Sr2YMn2GaO7 (Ima2, No. 46) by r2SCAN+U -> electron density of states mass 0.68 m_e, effective density of conduction states at 300 K 1.4e+19 per cm³, distance to the next conduction band of its spin 0.00 eV, hole mass 4.0 m_e, hole density of states mass 11 m_e, effective density of valence states at 300 K 9.4e+20 per cm³
Pt3CuAu2 (P-3m1, No. 164) by r2SCAN meta-GGA -> resistivity times mean free path along worst axis 13.9 ×10⁻¹⁶ Ω m²
Ca2Ir3CuGe4 (P-4m2, No. 115) by r2SCAN meta-GGA -> reflectance (450 nm) 47 %, reflectance (550 nm) 54 %, reflectance (633 nm) 70 %, reflectance (650 nm) 71 %
Cs5As2Cl2 (Cmce, No. 64) by r2SCAN+rVV10 -> electron mass (along b) 1.4 m_e, electron mass (along c) 1.4 m_e
Nd2WC2 (P4_2/mnm, No. 136) by r2SCAN meta-GGA -> states at the Fermi level per eV per atom of its element (Nd 5d) 0.52, states at the Fermi level per eV per atom of its element (W 5d) 0.71, states at the Fermi level per eV per atom of its element (C 2p) 0.15
ScSe2 (P-1) by r2SCAN+rVV10 -> elastic constant (C11) 95.5 GPa, elastic constant (C12) 12.3 GPa, elastic constant (C13) 21.3 GPa, elastic constant (C22) 36.6 GPa, elastic constant (C23) 25.9 GPa, elastic constant (C33) 75.2 GPa
RbBeScTe3 (Cmcm, No. 63) by r2SCAN+rVV10 -> mean Bader basin volume (Rb) 28.7 Å³, mean Bader basin volume (Be) 3.3 Å³, mean Bader basin volume (Sc) 11.6 Å³, mean Bader basin volume (Te) 46.7 Å³
HfZrGe (P-62m, No. 189) by r2SCAN meta-GGA -> interband ε2 (0.5 eV) 43, interband ε2 (0.75 eV) 24, interband ε2 (1 eV) 17, interband ε2 (1.25 eV) 20, interband ε2 (1.5 eV) 25, interband ε2 (2 eV) 31
C9H16N3O2P (P2_1, No. 4) by r2SCAN+rVV10 -> nearest neighbours (C–H) 1.09 Å, nearest neighbours (C–O) 1.24 Å, nearest neighbours (C–N) 1.36 Å, nearest neighbours (C–P) 1.86 Å
TlPdTe (C2/m, No. 12) by r2SCAN+rVV10 -> unscreened plasma energy of free electrons 2.74 eV, least unscreened plasma energy over polarisations 1.80 eV, lowest plasmon 10.35 eV, interband onset 0.32 eV, sunlight absorbed by an opaque piece 50 %, daylight through a 10 nm film 23 %
Mg2PtSn2 (P-1, No. 2) by r2SCAN meta-GGA -> permittivity at 633 nm (ε1) 3.2, permittivity at 633 nm (ε2) 19
BaIrGe3 (I4mm, No. 107) by r2SCAN meta-GGA -> shear modulus 48.0 GPa, Young's modulus 122 GPa, Poisson ratio 0.27, density 8.53 g/cm³, hydrostatic bulk modulus 89.8 GPa, universal anisotropy index 0.02